- In2CuS2Se2 [C2, no. 5], bromine-on-selenium substitution (Br_Se), substitution level 1/10: r²SCAN substitution energy E_sub -1.06 eV
- In2Pd5Ge [Pbam, no. 55], (100) surface, 8.4 Å slab: r²SCAN mean nearest-neighbor separation 2.562 angstrom, slab thickness between the outermost nuclei 7.122 angstrom, shortest interatomic distance d_min 2.419 angstrom
- Zn3Y6Si2Ge [C2/m, no. 12]: r²SCAN S-wave velocity of the polycrystalline material 2.565 km s⁻¹, Θ_D (elastic) 303.9 K
- YFeIrSi2 [I-4m2], Al substituting for Fe, 1 in 5: SCAN+rVV10 (remark: doubtful: it includes the strain energy of another functional's geometry) substitution energy E_sub 0.18 eV
- CsLiCd3O4 [Cm]: HSE theoretical band gap E_g 2.32 eV
- BiSnGa [I4mm, no. 107]: HISS+SOC theoretical band gap E_g 0.00 eV
- Ga5PSb4 [Imm2, no. 44], (100) surface, 8.5 Å slab: r²SCAN surface formation energy 0.57 J/m²
- Al3Zr12Sc [P4/mmm, no. 123], neutral zirconium monovacancy (V_Zr) (site 5 of 5), 32 atoms/cell: r²SCAN average outward displacement of the defect's nearest neighbors -0.013 angstrom, largest displacement magnitude among host-lattice atoms 0.057 angstrom
- Ag2Sn3Se8 [C2/m], In substituting for Sn (site 2 of 2), 1 in 6: r²SCAN a-axis lattice constant 12.95 angstrom, cell length b 7.651 angstrom, c lattice constant 6.986 angstrom, average distance from the dopant site to its 6 nearest neighbors 2.745 angstrom, change in average atomic volume 0.147 %
- Fe3Co2 [P4/mmm], (110) surface, 4.0 Å film: r²SCAN theoretical band gap E_g 0.00 eV
- Ta2RuFe3 [P63/mmc], neutral Ta-on-Ru antisite, 36-atom cell: GGA-PBEsol (remark: doubtful) net magnetic moment of the simulation cell (spin only) 7.408 μ_B
- ScIn2N3 [P-3m1], (10-10) surface, 11.3 Å film: r²SCAN+D3(BJ)-ATM workfunction 5.17 eV